Simulation summary

TiAuZnAl (F-43m); rev-vdW-DF2; electronic DOS in a window of about ±0.2 eV centered on the Fermi energy: 0.893 states/eV per atom; ⟨vF⟩: 2.386 10⁵ m/s
tetragonal strontium orthoplumbate (I4/mmm); DFT-HSE06; calculated density: 6.558 g cm⁻³; average nearest-neighbour interatomic distance: 2.188 Å; a-axis lattice constant: 4.235 Å; c lattice constant: 12.60 Å; average nearest-neighbor distance at the 6-coordinate Pb site: 2.120 Å
Ti3Ag4 (I4/mmm); PET-OMat-S (machine-learned potential); elastic modulus C44: 73.76 GPa; Poisson's ratio νH in the Hill approximation: 0.353
cubic NbHfK2O6 (Fm-3m); DFT-PBEsol; electronic DOS in a window of about ±0.2 eV centered on the Fermi energy: 0.519 states/eV per atom; Hill shear modulus: 95.75 GPa; E_VRH: 241.1 GPa; elastic modulus C11: 370.0 GPa; elastic modulus C12: 65.14 GPa; elastic modulus C44: 69.50 GPa
D019 Co3W, -1.5% biaxial strain in the (10-10) plane; CHGNet 0.3.0 (machine-learned potential); ΔE vs. the undeformed cell: 5.616 meV per atom; average in-plane normal stress (+ tensile, − compressive): -4.979 GPa
orthorhombic Ni2YLa2 (Cmmm); DFT-r2SCAN; volume: 25.0 Å³ per atom
orthorhombic NiSc2Sb (Amm2), on the lattice of Sc2NiAs; DFT-HSE06 (remark: without LO-TO splitting); maximum zone-center phonon frequency (no LO-TO splitting): 310 cm⁻¹
SrZnGaN (P4/nmm); PET-MAD-S 1.6 (machine-learned potential); enthalpy of formation: -0.55 eV/atom
trigonal PtHf2S6 (P-3m1), -2% uniaxial strain along [11-20]; GLLB-SC; computed minimum direct band gap: 2.247 eV
MoAl (P4/mmm); HSEsol; volume: 14.8 Å³ per atom
cubic InCuNi (F-43m); TM; enthalpy of formation: 0.19 eV/atom
tetragonal AlAuTa (P4/nmm); DFT-PBEsol; volume: 16.8 Å³ per atom
rhombohedral ordered Mg0.2Cd0.2Zn0.6S (R3m); BLYP; computed E_gap: 1.51 eV
tetragonal GaYLa2 (P4/mmm); DFT-PBEsol (remark: without LO-TO splitting); maximum zone-center phonon frequency (no LO-TO splitting): 163 cm⁻¹
cubic NbAu3Te4 (P-43m); DFT-PBEsol; wavenumber of the lowest-lying optical phonon at the Brillouin zone centre (negative if imaginary): 37.76 cm⁻¹; extraordinary minus ordinary refractive index: 0.000
MgCd3O4 (P-43m); DFT-r2SCAN; volume: 15.0 Å³ per atom